Computed values

crystal  symmetry  case  method  remark  highest Γ-point phonon frequency [cm^-1]
Al₂WMo  Fm3̄m  -  PET-MAD-S 1.6 (machine-learned potential)  without LO-TO splitting  322
Al₅P₂As₂Sb  R3m  -  PBEsol  without LO-TO splitting  442
BSCl  P2₁/m  -  r2SCAN+D3(BJ)  without LO-TO splitting  934
Ti₃Ir₂CuGaAl₂  Amm2  -  SevenNet-l3i5 (machine-learned potential)  without LO-TO splitting  328
LuMoO₄Br  P1̄  ε_[001] = -0.8%, uniaxial  PBEsol  without LO-TO splitting  945
Sn3Ge5  R3m  -  r²SCAN  without LO-TO splitting  269
SnSi₃O₈  Pmmm  -  PBEsol  without LO-TO splitting  939
Ca₂La₄CoNi₃  Cm  (001) in-plane biaxial strain of +2%  PBEsol  without LO-TO splitting  162
Sr2Ru4Si3Ge  Amm2  at 5 GPa  r²SCAN  without LO-TO splitting  425
InGa₃Al₂Sb₆  Cm  -  r²SCAN  without LO-TO splitting  318
LiAg3I4  I-42m  +1% biaxial strain in the (001) plane  r²SCAN  without LO-TO splitting  267
Cu3Au-type Pt₃Sn  -  (001) in-plane biaxial strain of -2%  HSE06  without LO-TO splitting  187
Ti₃Ir₂CoAl₃  P6̄2m  -  SevenNet-l3i5 (machine-learned potential)  without LO-TO splitting  362
Ti4Mo  C2/m  -  PET-OMAD-S (machine-learned potential)  without LO-TO splitting  237
Be2Sn2P3As  C2  -  PBEsol  without LO-TO splitting  587
HfTi2Ru3  P4/mmm  -  HSE06  without LO-TO splitting  383
La₃PS₂  Immm  -  SevenNet-l3i5 (machine-learned potential)  without LO-TO splitting  276
BeZn2S3  Imm2  -  PET-MAD-S 1.6 (machine-learned potential)  without LO-TO splitting  550
NaGaSe₂O₈  C2/m  -  MACE-MPA-0 (machine-learned potential)  without LO-TO splitting  917
Ba₂C₂Te  C2/m  -  HISS  without LO-TO splitting  1982
CaClI  P3m1  -  r2SCAN+rVV10  without LO-TO splitting  219
Ba₄SrAu₂S₇O  Cm  (100) in-plane biaxial strain of -1.5%  PBEsol  without LO-TO splitting  463
La₄In₂O  I4/mmm  -  HSE03  without LO-TO splitting  331
TaNb₅Ru₂  I4/mmm  -  HSE06  without LO-TO splitting  254